Relaxed structures from a DFT study of the reaction O-H* + AlCl3 → O-AlCl2* + HCl (first ligand exchange) on hydroxylated β-Ga2O3(010), with 5.8 terminal OH and 5.8 bridging OH per nm²

They can include metastable forms and reference structures, such as a clean host or a free molecule. Learned potentials proposed many of the starting structures, and made any amorphous part.

A slab (AlCl2Ga48H31O88), relaxed in r2SCAN+rVV10 with the first 64 atoms held:
170
Lattice="11.595 0 0 -2.9132 11.8541 0 0 0 27.5" pbc="T T F"
H 0.086 2.013 6
H 5.876 2.017 6.003
H 3.481 5.823 6.08
H 9.279 5.826 6.08
H 0.776 6.104 6.14
H 6.575 6.106 6.142
H 3.143 9.469 6.338
H 8.938 9.467 6.337
O 2.661 6.245 6.366
O 8.458 6.245 6.366
O -0.102 5.953 6.536
O 5.697 5.956 6.538
O 2.764 10.25 6.752
O 8.56 10.249 6.75
O -0.211 1.915 6.909
O 5.583 1.913 6.912
H -0.789 7.461 7.334
H 5.008 7.463 7.335
H 4.661 0.448 7.402
H 10.461 0.448 7.402
H -1.98 11.414 7.382
H 3.818 11.414 7.382
H 4.384 3.201 7.571
H 10.173 3.206 7.567
Ga 0.117 4.928 8.009
Ga 5.914 4.929 8.009
Ga 2.827 6.977 7.999
Ga 8.624 6.977 8
O 1.466 0.061 8.066
O 7.262 0.062 8.067
O -1.32 7.886 8.054
O 4.476 7.888 8.054
O 1.3 11.826 8.138
O 7.098 11.827 8.137
O 1.547 3.789 8.156
O 7.344 3.789 8.156
O 4.306 3.982 8.152
O 10.102 3.982 8.155
O 1.374 8.075 8.206
O 7.172 8.075 8.206
Ga 1.709 9.922 8.244
Ga 7.506 9.922 8.244
Ga 1.116 1.959 8.26
Ga 6.912 1.959 8.261
Ga 2.921 4.041 9.534
Ga 8.717 4.042 9.535
Ga 4.236 1.048 9.644
Ga 10.034 1.049 9.644
O 2.686 2.036 9.598
O 8.483 2.036 9.598
O 0.06 5.902 9.586
O 5.857 5.903 9.587
O 2.857 5.961 9.554
O 8.654 5.961 9.554
Ga -0.03 7.827 9.558
Ga 5.768 7.827 9.558
O 0.17 9.834 9.603
O 5.967 9.835 9.604
Ga -1.381 10.825 9.586
Ga 4.416 10.825 9.586
O 2.834 9.941 9.747
O 8.632 9.941 9.747
O 0.026 1.931 9.768
O 5.823 1.93 9.769
O 9.952 3.98 11.047
O -1.29 7.885 11.037
O 4.507 7.877 11.045
O 7.342 3.847 11.128
O 1.544 3.852 11.138
O 4.15 3.986 11.055
Ga -0.032 4.843 11.077
Ga 5.765 4.844 11.079
Ga 2.898 7.004 11.071
Ga 8.698 7.01 11.062
O 1.33 8.017 11.139
O 7.125 8.008 11.139
O 10.069 0.042 11.183
O 4.274 0.051 11.189
Ga 1.33 1.873 11.22
Ga 7.129 1.869 11.211
Ga 1.543 9.995 11.211
Ga 7.346 9.985 11.212
O -1.402 11.816 11.16
O 4.394 11.814 11.152
O 8.587 2.053 12.646
Ga 8.787 4.045 12.559
Ga 2.99 4.056 12.577
O 0.055 5.908 12.58
O 5.842 5.888 12.595
O 2.818 5.972 12.596
O 8.611 5.961 12.571
Ga -0.122 7.826 12.561
Ga 5.669 7.804 12.576
O 5.892 9.787 12.648
Ga 4.35 1.069 12.73
Ga 10.162 1.053 12.72
O 0.178 1.919 12.747
O 5.965 1.935 12.736
O 2.776 2.07 12.657
O 0.085 9.813 12.655
O 2.7 9.941 12.741
O 8.496 9.943 12.736
Ga -1.491 10.818 12.723
Ga 4.322 10.793 12.694
O 4.281 3.994 14.033
O 10.086 4.029 14.007
O -1.418 7.833 14.005
O 4.381 7.862 14.029
O 7.445 3.905 14.145
Ga 0.076 4.918 14.117
Ga 5.874 4.869 14.123
Ga 2.791 6.988 14.13
Ga 8.588 6.951 14.109
Ga 7.225 1.883 14.213
O 1.633 3.933 14.189
O 7.032 7.931 14.178
O 1.227 7.964 14.16
Ga 7.23 9.937 14.242
Ga 1.449 9.987 14.233
O 4.399 11.815 14.221
O 10.105 0.016 14.257
O 4.276 0.062 14.265
Ga 1.445 1.91 14.252
O -1.436 11.838 14.277
Ga 8.98 3.992 15.514
Ga -0.322 7.888 15.511
O 0.049 2.031 15.629
O 8.601 2.147 15.588
O 2.814 2.164 15.615
Ga 3.193 4.022 15.556
O 5.858 5.931 15.635
O 8.612 5.882 15.645
Ga 5.475 7.842 15.559
O 0.073 9.722 15.612
O 5.842 9.694 15.608
O 8.623 9.847 15.599
Ga 10.066 1.078 15.742
O 5.93 1.984 15.694
O 2.803 5.937 15.664
O 0.049 5.987 15.656
O 2.76 9.912 15.727
Ga 4.286 1.093 15.822
Ga -1.385 10.819 15.826
Ga 4.406 10.83 15.799
H -0.056 2.82 16.196
H 8.639 9.104 16.224
H 5.385 5.443 16.36
H -0.421 5.498 16.373
H 3.312 6.43 16.364
H 9.072 6.379 16.366
H 6.476 1.709 16.46
H 2.208 10.28 16.451
O 10.266 4.058 16.885
O -1.615 7.783 16.878
O 4.355 4.146 16.992
O 4.433 7.532 17.05
O 4.263 0.019 17.281
O 7.325 0.011 17.254
O 10.123 0.248 17.388
O -1.738 11.558 17.429
H 11.056 0.022 17.64
H 4.253 8.284 17.621
H 9.947 3.732 17.739
H 1.959 0.077 17.85
H 5.057 0.17 17.813
H 3.969 4.415 17.83
H -1.351 8.008 17.774
Al 8.606 0.229 18.389
Cl 8.479 2.219 19.206
Cl 5.892 10.512 19.796
